Calculated properties

## gas-phase dissociation NbCl4(OiPr) → NbCl4 + OiPr
B2GP-PLYP-D3(BJ)//ωB97X-D3(BJ) results
remark: not checked against measurements
bond dissociation energy at 0 K: 3.66 eV

## gas-phase dissociation SbCl2(NEtMe) → SbCl(NEtMe) + Cl
PBE0-D3(BJ)//ωB97X-D3(BJ) results
remark: not checked against measurements
bond dissociation energy at 0 K: 3.49 eV

## the gas-phase dissociation SeCl(OtBu) → Se(OtBu) + Cl
CCSD(T)//ωB97X-D3(BJ) results
remark: not checked against measurements
bond dissociation energy at 0 K: 2.61 eV

## gas-phase dissociation InMe(OSiMe3) → In(OSiMe3) + CH3
CCSD(T)//ωB97X-D3(BJ) results
remark: not checked against measurements
bond dissociation energy at 0 K: 0.50 eV

## SbCl3·THF(g) → SbCl3(g) + THF(g), thf: tetrahydrofuran
ωB97M-V//ωB97X-D3(BJ) results
remark: not checked against measurements
bond dissociation energy at 0 K: 0.48 eV

## gas-phase dissociation BBr3(NHMe2) → BBr2(NHMe2) + Br
PBE0-D3(BJ)//ωB97X-D3(BJ) results
remark: not checked against measurements
bond dissociation energy at 0 K: 4.05 eV

## the gas-phase dissociation YCp2(SiH3) → YCp(SiH3) + Cp
PBE0-D3(BJ)//ωB97X-D3(BJ) results
remark: not checked against measurements
bond dissociation energy at 0 K: 4.62 eV

## gas-phase dissociation Zr(NHtBu)(OMe)3 → Zr(NHtBu)(OMe)2 + OCH3
B2GP-PLYP-D3(BJ)//ωB97X-D3(BJ) results
remark: not checked against measurements
bond dissociation energy at 0 K: 4.94 eV

## the gas-phase dissociation NbF5(NCMe) → NbF5 + MeCN, NCMe: acetonitrile
ωB97M-V//ωB97X-D3(BJ) results
remark: not checked against measurements
bond dissociation energy at 0 K: 0.86 eV

## gas-phase dissociation MgCl(NEtMe) → MgCl + NEtMe
CCSD(T)//ωB97X-D3(BJ) results
remark: not checked against measurements
bond dissociation energy at 0 K: 3.03 eV

## gas-phase dissociation VH(OEt)3 → VH(OEt)2 + OEt
PBE0-D3(BJ)//ωB97X-D3(BJ) results
remark: not checked against measurements; a structure keeps a stray imaginary mode
bond dissociation energy at 0 K: 3.17 eV

## gas-phase dissociation Y(NHMe)3 → Y(NHMe)2 + NHMe
CCSD(T)//ωB97X-D3(BJ) results
remark: not checked against measurements
bond dissociation energy at 0 K: 3.82 eV

## MoF5(NiPr2)(g) dissociating to MoF5(g) and NiPr2(g)
PBE0-D3(BJ)//ωB97X-D3(BJ) results
remark: not checked against measurements
bond dissociation energy at 0 K: 1.89 eV

## gas-phase dissociation Co(CO)2(NO)(SMe2) → Co(CO)(NO)(SMe2) + CO
r²SCAN-D4//ωB97X-D3(BJ) results
remark: not checked against measurements
bond dissociation energy at 0 K: 1.78 eV

## gas-phase dissociation NbF4(NEtMe) → NbF4 + NEtMe
ωB97M-V//ωB97X-D3(BJ) results
remark: not checked against measurements
bond dissociation energy at 0 K: 2.98 eV

## gas-phase dissociation Mo(vtms)(CO)5 → Mo(vtms)(CO)4 + CO, vtms: vinyltrimethylsilane
B2GP-PLYP-D3(BJ)//ωB97X-D3(BJ) results
remark: not checked against measurements; a structure keeps a stray imaginary mode
bond dissociation energy at 0 K: 1.26 eV

## the gas-phase dissociation MnCp(CO)2(OH2) → MnCp(CO)2 + H2O
ωB97M-V//ωB97X-D3(BJ) results
remark: not checked against measurements; a ground state's spin is unsure
bond dissociation energy at 0 K: 0.55 eV

## the gas-phase dissociation Ti(NMe2)3(OSiH3) → Ti(NMe2)3 + SiH3O
r²SCAN-D4//ωB97X-D3(BJ) results
remark: not checked against measurements
bond dissociation energy at 0 K: 5.38 eV

## the gas-phase dissociation MoCl5(NH2) → MoCl4(NH2) + Cl
CCSD(T)//ωB97X-D3(BJ) results
remark: not checked against measurements; some of this molecule's thresholds have a large triples correction
bond dissociation energy at 0 K: 1.22 eV

## gas-phase dissociation YCl2(OiPr) → YCl2 + OiPr
CCSD(T)//ωB97X-D3(BJ) results
remark: not checked against measurements
bond dissociation energy at 0 K: 5.26 eV

## the gas-phase dissociation Hf(OMe)4(py) → Hf(OMe)3(py) + OCH3, py: pyridine
ωB97M-V//ωB97X-D3(BJ) results
remark: not checked against measurements
bond dissociation energy at 0 K: 4.35 eV

## the gas-phase dissociation YH(OiPr)2 → Y(OiPr)2 + H
B2GP-PLYP-D3(BJ)//ωB97X-D3(BJ) results
remark: not checked against measurements
bond dissociation energy at 0 K: 2.79 eV

## gas-phase dissociation BCpMe2 → BCpMe + CH3
B2GP-PLYP-D3(BJ)//ωB97X-D3(BJ) results
remark: not checked against measurements
bond dissociation energy at 0 K: 4.09 eV

## gas-phase dissociation Nb(tBu)F4 → Nb(tBu)F3 + F
PBE0-D3(BJ)//ωB97X-D3(BJ) results
remark: not checked against measurements
bond dissociation energy at 0 K: 5.20 eV

## the gas-phase dissociation YCl3(thf) → YCl2(thf) + Cl, thf: tetrahydrofuran
ωB97M-V//ωB97X-D3(BJ) results
remark: not checked against measurements
bond dissociation energy at 0 K: 5.73 eV

## gas-phase dissociation Mn(EtCp)(OH) → Mn(OH) + EtCp
B2GP-PLYP-D3(BJ)//ωB97X-D3(BJ) results
remark: not checked against measurements
bond dissociation energy at 0 K: 3.24 eV

## gas-phase dissociation ScH(NMe2)2 → ScH(NMe2) + NMe2
r²SCAN-D4//ωB97X-D3(BJ) results
remark: not checked against measurements
bond dissociation energy at 0 K: 3.68 eV

## AlF3·THF(g) → AlF3(g) + THF(g), thf: tetrahydrofuran
CCSD(T)//ωB97X-D3(BJ) results
remark: not checked against measurements
bond dissociation energy at 0 K: 1.68 eV

## gas-phase dissociation RuH(iPr-amd)(CO)2 → RuH(iPr-amd)(CO) + CO, iPr-amd: N,N'-diisopropylacetamidinato
r²SCAN-D4//ωB97X-D3(BJ) results
remark: not checked against measurements
bond dissociation energy at 0 K: 2.56 eV

## the gas-phase dissociation AlF3(PMe3) → AlF2(PMe3) + F
CCSD(T)//ωB97X-D3(BJ) results
remark: not checked against measurements
bond dissociation energy at 0 K: 7.15 eV

## gas-phase dissociation CoH(cod) → CoH + cod, cod: 1,5-cyclooctadiene
r²SCAN-D4//ωB97X-D3(BJ) results
remark: not checked against measurements; a ground state's spin is unsure
bond dissociation energy at 0 K: 2.07 eV

## the gas-phase dissociation YCl2(NEt2) → YCl2 + NEt2
PBE0-D3(BJ)//ωB97X-D3(BJ) results
remark: not checked against measurements
bond dissociation energy at 0 K: 3.67 eV